DFT results

amorphous oxide of Ga and Zn in the atomic ratio 5:1, Ga atom (bonded to 4 O; 3.96 Å from the defect) at an O vacancy (charge 0; the missing O was bonded to 3 Ga; nearest metals Ga at 1.4 Å, Ga at 1.6 Å, Ga at 2.0 Å, Ga at 2.8 Å and Zn at 3.1 Å) by HSE06 on r2SCAN geometries (remark: such values missed their lab check; a learned potential made the glass) → quadrupole coupling C_Q of ⁷¹Ga 18.1 MHz